DFT results

MACE-MPA-0 (machine-learned potential) predicts that RhLaBa₂O₆ (space group Fm3̄m) has an atomic volume of 16 Å³ per atom.

DFT (r2SCAN) gives Pb8Se3Te2S3 (space group P2/m) an atomic volume of 30 Å³ per atom.

HISS gives Ga₈Mg (space group I4/mmm) an atomic volume of 18 Å³ per atom.

DFT (r2SCAN) gives MoNb₄Ta₄ (space group I4/mmm) an atomic volume of 18 Å³ per atom.